{"compound": "AcTeSe", "space_group": "No. 129", "method": "r²SCAN, from the optical spectrum", "plasma energy of the free electrons [eV]": 5.00}